According to transition-state theory on optB88-vdW//r2SCAN+rVV10, HfCl4 adsorbed on a full inhibitor layer of 2,2,6,6-tetramethyl-3,5-heptanedione (enol) (bound by Hthd → C11H19O2* + ½ H2; 1.3 per nm²), less one molecule per cell, on bare W(110) (1.48 nm² cell) (remark: not checked against measurements; with estimated vibrations) has a Arrhenius activation energy of molecular desorption (250 °C) of 2.89 eV, a log10 of the rate constant of molecular desorption in s⁻¹ (150 °C) of -16.2, a log10 of the rate constant of molecular desorption in s⁻¹ (250 °C) of -9.6 and a log10 of the rate constant of molecular desorption in s⁻¹ (350 °C) of -5.1.
At the PBE0-D3(BJ)//ωB97X-D3(BJ) level, the gas-phase dissociative electron attachment e⁻ + ZnMeCl → ZnCl⁻ + CH3 (remark: not checked against measurements) shows a thermochemical threshold energy at 0 K of 1.04 eV.
At the r²SCAN level, an O atom (bonded to 3 In and 1 Zn; 3.44 Å from the defect) at an O vacancy (charge 0; the missing O was bonded to 3 In; nearest metals In at 1.5 Å, In at 1.9 Å, In at 2.9 Å, In at 3.5 Å and In at 3.7 Å) in In-Ga-Zn oxide (amorphous, 4:1:1 metal atomic ratio) (remark: such values missed their lab check; a learned potential made the glass; the structure isn't a minimum in HSE06) shows a quadrupole coupling C_Q of ¹⁷O of 1.74 MHz and a field-gradient asymmetry η of 0.33.
According to r2SCAN+rVV10, bis(acetylacetonato)dioxomolybdenum adsorbed on bare TiSi<sub>2</sub> (C54) (001) (surface cell area 1.57 nm²) (remark: includes a rearrangement of the surface; the slab has a lower form) has a shortest distance from the molecule's O to the surface's Ti of 1.89 Å, a shortest distance from the molecule's O to the surface's Si of 1.70 Å, a shortest distance from the molecule's C to the surface's Si of 1.98 Å, an elongation of the molecule's most stretched Mo-O bond on adsorption of 20 % and a net Bader charge of the adsorbed molecule of -3.19 e.
At the LDA level, wurtzite ZnO with Mg on 16.7% of the cation sites ((0001) film at +3% biaxial strain, one quasi-random Zn40Mg8O48 cell) (remark: not checked against measurements) shows a static permittivity perpendicular to c (at fixed strain) of 8.86 and a static permittivity along c (at fixed strain) of 10.23.
According to harmonic transition-state theory on RPBE//rev-vdW-DF2, Cl atom transfer from adsorbed SiCl<sub>2</sub>F to the Si-terminated NbSi<sub>2</sub>(10-12) surface, leaving SiClF* has a log10 of the forward rate constant in s⁻¹ (200 °C) of 10.4, a log10 of the forward rate constant in s⁻¹ (300 °C) of 10.8, a log10 of the forward rate constant in s⁻¹ (400 °C) of 11.0 and a log10 of the backward rate constant in s⁻¹ (300 °C, per site at unit coverages) of 7.3.
According to LAK on r2SCAN geometries, an H atom (neighbours Zn at 1.79 Å (which has 3 O), In at 1.96 Å (4 O), In at 2.42 Å (5 O); nearest O at 2.84 and 2.85 Å) at an O vacancy holding two H (charge +1; as two H on metals; the missing O was bonded to 3 In and 1 Zn; nearest metals In at 2.0 Å, Zn at 2.1 Å, In at 2.3 Å, In at 2.5 Å and Zn at 3.6 Å) in In-Ga-Zn oxide (amorphous, 2:1:2 metal atomic ratio) (remark: a learned potential made the glass; the structure isn't a minimum in HSE06; this form is never the stable one in HSE06) has a net s spin on the atom (in its PAW sphere) of 0.020 electrons.
At the r²SCAN level, interstitial N in monoclinic HfO2 (space group P21/c) (charge +3, C1 symmetry, local vibrational mode: the 2nd highest of 3, mainly a stretch of O-N) (remark: its lab check passed, but had no case like this) shows an isotope shift of the harmonic wavenumber (¹⁵N in place of ¹⁴N at the defect's N) of -24.9 cm-1 and an isotope shift of the harmonic wavenumber (¹⁸O in place of ¹⁶O at an O 1.28 Å from the defect's N) of -21.8 cm-1.